DFT results

According to DD-r²SCANH with spin-orbit coupling, Ge2SiSe6 (space group I-42d) has a minimum direct energy gap less the fundamental gap with the dielectric-dependent hybrid DD-r²SCANH of 0.09 eV.
According to r²SCAN, RuRh₄ intermetallic (space group R3̄m) has a mean atomic volume of 13.7 A^3/atom.
According to r²SCAN, erbium tantalum nitride (ErTa₂N₄) (space group Pnma) has a bulk modulus K of 248 GPa.
According to r²SCAN, Hf₅CuPb₃ intermetallic (space group P6₃/mcm) has a crystallographic density Dx of 13.77 g/cm³, an energy relative to the most stable decomposition products of -13 meV/atom, a cohesive energy (E_coh) of 5.08 eV/atom and a D(EF) of 0.68 per eV per atom.